Computed values

## AlZn₅Y₆ (Cmmm, #65)
r2SCAN results
elastic stiffness constant C44: 54.4 GPa
elastic stiffness constant C55: 55.5 GPa
elastic stiffness constant C66: 24.7 GPa

## CoTi₆Se₂ (P6̄2m, #189)
r2SCAN results
elastic stiffness constant C11: 256 GPa
elastic stiffness constant C12: 103 GPa
elastic stiffness constant C13: 89.2 GPa
elastic stiffness constant C33: 244 GPa
elastic stiffness constant C44: 91.5 GPa

## Sn₄Au₂La₃ (C2/m, #12)
r2SCAN results
elastic stiffness constant C44: 52.6 GPa
elastic stiffness constant C55: 33.6 GPa
elastic stiffness constant C66: 25.8 GPa
elastic stiffness constant C15: -23.7 GPa
elastic stiffness constant C25: -3.5 GPa
elastic stiffness constant C35: -10.3 GPa

## Sc3Ru4Ga (P4/mmm)
r2SCAN results
elastic stiffness constant C11: 260 GPa
elastic stiffness constant C12: 123 GPa
elastic stiffness constant C13: 104 GPa
elastic stiffness constant C33: 286 GPa
elastic stiffness constant C44: 59.5 GPa
elastic stiffness constant C66: 69.4 GPa

## MnCo₂Se₆ (C2/m, #12)
r2SCAN+rVV10 results
elastic stiffness constant C11: 50.3 GPa
elastic stiffness constant C12: 26.3 GPa
elastic stiffness constant C13: 32.4 GPa
elastic stiffness constant C22: 118 GPa
elastic stiffness constant C23: 34.4 GPa
elastic stiffness constant C33: 108 GPa

## SrAs₂O₆ (P6₃/mcm, #193)
r2SCAN results
elastic stiffness constant C11: 287 GPa
elastic stiffness constant C12: 124 GPa
elastic stiffness constant C13: 55.0 GPa
elastic stiffness constant C33: 160 GPa
elastic stiffness constant C44: 42.1 GPa

## LaCaSi₄ (I4̄m2, #119)
r2SCAN results
elastic stiffness constant C11: 117 GPa
elastic stiffness constant C12: 38.9 GPa
elastic stiffness constant C13: 43.1 GPa
elastic stiffness constant C33: 196 GPa
elastic stiffness constant C44: 49.8 GPa
elastic stiffness constant C66: 37.5 GPa

## TmRuB2 (Pnma)
r2SCAN results
elastic stiffness constant C11: 347 GPa
elastic stiffness constant C12: 84.4 GPa
elastic stiffness constant C13: 132 GPa
elastic stiffness constant C22: 402 GPa
elastic stiffness constant C23: 151 GPa
elastic stiffness constant C33: 348 GPa

## CuPd₃Y₄ (Pmm2, #25)
r2SCAN results
elastic stiffness constant C44: 36.5 GPa
elastic stiffness constant C55: 24.2 GPa
elastic stiffness constant C66: 31.6 GPa

## Pd₉Zr₂La (P4/mmm, #123)
r2SCAN results
elastic stiffness constant C11: 241 GPa
elastic stiffness constant C12: 116 GPa
elastic stiffness constant C13: 116 GPa
elastic stiffness constant C33: 235 GPa
elastic stiffness constant C44: 76.4 GPa
elastic stiffness constant C66: 84.4 GPa

## K2Ca3Si3O10 (P-1)
r2SCAN results
elastic stiffness constant C44: 49.9 GPa
elastic stiffness constant C55: 42.8 GPa
elastic stiffness constant C66: 46.7 GPa
elastic stiffness constant C14: -7.1 GPa
elastic stiffness constant C15: -5.2 GPa
elastic stiffness constant C16: -8.8 GPa

## Cr₃O₈ (C2/m, #12)
r2SCAN+U+rVV10 results
elastic stiffness constant C11: 55.9 GPa
elastic stiffness constant C12: 42.5 GPa
elastic stiffness constant C13: 21.1 GPa
elastic stiffness constant C22: 207 GPa
elastic stiffness constant C23: 8.7 GPa
elastic stiffness constant C33: 28.8 GPa

## trivanadium heptoxide (I4/mmm, #139)
r2SCAN+U results
elastic stiffness constant C11: 218 GPa
elastic stiffness constant C12: 115 GPa
elastic stiffness constant C13: 137 GPa
elastic stiffness constant C33: 389 GPa
elastic stiffness constant C44: 68.1 GPa
elastic stiffness constant C66: 64.9 GPa

## PdUGe (Pnma, #62)
r2SCAN results
elastic stiffness constant C44: 50.5 GPa
elastic stiffness constant C55: 56.7 GPa
elastic stiffness constant C66: 37.2 GPa

## Ti2PtAu (P4/mmm)
r2SCAN results
elastic stiffness constant C11: 291 GPa
elastic stiffness constant C12: 89.1 GPa
elastic stiffness constant C13: 140 GPa
elastic stiffness constant C33: 271 GPa
elastic stiffness constant C44: 99.6 GPa
elastic stiffness constant C66: 41.2 GPa

## W₂CuTbO₈ (P1̄, #2)
r2SCAN results
elastic stiffness constant C24: 7.7 GPa
elastic stiffness constant C25: 11.0 GPa
elastic stiffness constant C26: -3.3 GPa
elastic stiffness constant C34: -7.1 GPa
elastic stiffness constant C35: 5.4 GPa
elastic stiffness constant C36: 6.6 GPa

## tetragonal yttrium oxyfluoride (P4/nmm, #129)
r2SCAN results
elastic stiffness constant C11: 212 GPa
elastic stiffness constant C12: 144 GPa
elastic stiffness constant C13: 64.4 GPa
elastic stiffness constant C33: 257 GPa
elastic stiffness constant C44: 36.3 GPa
elastic stiffness constant C66: 118 GPa

## InSr (Cmcm, #63)
r2SCAN results
elastic stiffness constant C44: 28.5 GPa
elastic stiffness constant C55: 32.0 GPa
elastic stiffness constant C66: 11.3 GPa

## C18H26N4O12Zn (P-1)
r2SCAN+rVV10 results
elastic stiffness constant C11: 47.4 GPa
elastic stiffness constant C12: 24.4 GPa
elastic stiffness constant C13: 24.0 GPa
elastic stiffness constant C22: 27.5 GPa
elastic stiffness constant C23: 21.4 GPa
elastic stiffness constant C33: 48.0 GPa

## ordered BaSe₀.₇₅S₀.₂₅ (Cmmm, #65)
r2SCAN+rVV10 results
elastic stiffness constant C11: 72.6 GPa
elastic stiffness constant C12: 14.2 GPa
elastic stiffness constant C13: 39.3 GPa
elastic stiffness constant C22: 97.7 GPa
elastic stiffness constant C23: 14.4 GPa
elastic stiffness constant C33: 72.5 GPa

## AlSr₂GeAs (P2₁/m, #11)
r2SCAN+rVV10 results
elastic stiffness constant C44: 22.1 GPa
elastic stiffness constant C55: 14.6 GPa
elastic stiffness constant C66: 23.0 GPa
elastic stiffness constant C15: 4.5 GPa
elastic stiffness constant C25: -0.9 GPa
elastic stiffness constant C35: 5.0 GPa

## BC8 silicon
r2SCAN results
elastic stiffness constant C11: 192 GPa
elastic stiffness constant C12: 41.9 GPa
elastic stiffness constant C44: 73.5 GPa

## Sr2PdRhO6 (C2/m)
r2SCAN results
elastic stiffness constant C44: 46.8 GPa
elastic stiffness constant C55: 83.2 GPa
elastic stiffness constant C66: 34.0 GPa
elastic stiffness constant C15: 2.5 GPa
elastic stiffness constant C25: -22.0 GPa
elastic stiffness constant C35: -11.0 GPa

## Rb2TlInCl6 (P21/c)
r2SCAN+rVV10 results
elastic stiffness constant C11: 20.5 GPa
elastic stiffness constant C12: 20.6 GPa
elastic stiffness constant C13: 14.2 GPa
elastic stiffness constant C22: 35.8 GPa
elastic stiffness constant C23: 15.3 GPa
elastic stiffness constant C33: 39.0 GPa

## La6As5F (C2/m)
r2SCAN+rVV10 results
elastic stiffness constant C44: 49.1 GPa
elastic stiffness constant C55: 51.5 GPa
elastic stiffness constant C66: 37.0 GPa
elastic stiffness constant C15: -17.0 GPa
elastic stiffness constant C25: 15.6 GPa
elastic stiffness constant C35: 0.5 GPa

## beta-lead tellurite
r2SCAN results
elastic stiffness constant C11: 53.5 GPa
elastic stiffness constant C12: 34.6 GPa
elastic stiffness constant C13: 19.6 GPa
elastic stiffness constant C33: 67.4 GPa
elastic stiffness constant C44: 25.7 GPa
elastic stiffness constant C66: 34.8 GPa

## ordered YTe₀.₇₅S₀.₂₅ (R3̄m, #166)
r2SCAN+rVV10 results
elastic stiffness constant C11: 116 GPa
elastic stiffness constant C12: 43.7 GPa
elastic stiffness constant C13: 59.1 GPa
elastic stiffness constant C33: 102 GPa
elastic stiffness constant C44: 58.7 GPa
elastic stiffness constant C14: -27.8 GPa

## AlWV₁₄ (Cmmm, #65)
r2SCAN results
elastic stiffness constant C11: 239 GPa
elastic stiffness constant C12: 104 GPa
elastic stiffness constant C13: 106 GPa
elastic stiffness constant C22: 256 GPa
elastic stiffness constant C23: 115 GPa
elastic stiffness constant C33: 218 GPa

## Zr3MnN (Cmcm)
r2SCAN results
elastic stiffness constant C11: 261 GPa
elastic stiffness constant C12: 77.1 GPa
elastic stiffness constant C13: 61.7 GPa
elastic stiffness constant C22: 191 GPa
elastic stiffness constant C23: 76.5 GPa
elastic stiffness constant C33: 204 GPa

## In₂Rh₂Ba (C2/m, #12)
r2SCAN results
elastic stiffness constant C46: 9.7 GPa

## YLa₅Se₆ (C2/m, #12)
r2SCAN+rVV10 results
elastic stiffness constant C44: 62.6 GPa
elastic stiffness constant C55: 62.1 GPa
elastic stiffness constant C66: 39.6 GPa
elastic stiffness constant C15: -32.2 GPa
elastic stiffness constant C25: 32.5 GPa
elastic stiffness constant C35: 0.3 GPa

## Nb₂CSe (P6₃/mmc, #194)
r2SCAN results
elastic stiffness constant C11: 238 GPa
elastic stiffness constant C12: 96.3 GPa
elastic stiffness constant C13: 133 GPa
elastic stiffness constant C33: 304 GPa
elastic stiffness constant C44: 96.2 GPa